Calculated properties

compound; symmetry; system; functional; remark; result
alpha-quartz silicon dioxide; P3221, No. 154; gallium incorporated on the silicon sublattice (GaSi), q = +1, S = 1, approximate C1 symmetry; DD-PBE0 on HSE06 geometries; HSE06, which gave the structure, may spread the hole too far; "net spin on all the Ga atoms -0.01 electrons; net spin on all the O atoms 2.04 electrons; net spin on all the Si atoms -0.03 electrons"
diamond cubic elemental silicon; Fd-3m, No. 227; gallium–gallium defect pair (GaSi–GaSi), defect charge -1, electron spin 1/2, symmetry close to trigonal D3d; HSE06; -; "net spin on all the Ga atoms 0.51 electrons; net spin on all the Si atoms 0.49 electrons"
wurtzite gallium(III) nitride; P63mc, No. 186; antimony incorporated on the gallium sublattice (SbGa), spin-1/2 defect with charge +1 in a roughly C_3v configuration; DD-PBE0 on HSE06 geometries; -; "net spin on all the Ga atoms 0.07 electrons; net spin on all the N atoms 0.74 electrons; net spin on all the Sb atoms 0.19 electrons"
β-gallia; -; oxygen–gallium divacancy (VO–VGa), 0 charge state, total spin 1/2, 4-fold coordinated Ga site (mean Ga–O distance 1.84 Å) and 3-fold coordinated O site (mean O–Ga distance 1.91 Å), approximate point group Cs; r2SCAN on HSE06 geometries; -; "net spin on all the Ga atoms -0.02 electrons; net spin on all the O atoms 1.02 electrons"
indium gallium zinc oxide; P2/m, No. 10; vacancy–tungsten defect pair (VGa–WIn), Ga and Zn arranged in rows, spin-1/2 defect of charge +1, on the In site surrounded by 6 O at 2.19 Å on average, symmetry close to C1; PBEsol on HSE06 geometries; not fully relaxed; "net spin on all the Ga atoms -0.01 electrons; net spin on all the In atoms 0.00 electrons; net spin on all the O atoms 0.92 electrons; net spin on all the W atoms 0.00 electrons; net spin on all the Zn atoms 0.09 electrons"
HfZrO4; Pc; Ga on Hf's site, polar orthorhombic phase, Hf and Zr in alternate (001) planes, charge +1, spin 1, about C1 symmetry; PBEsol on HSE06 geometries; a lower, rearranged state exists; "net spin on all the Ga atoms -0.01 electrons; net spin on all the Hf atoms -0.02 electrons; net spin on all the O atoms 2.06 electrons; net spin on all the Zr atoms -0.03 electrons"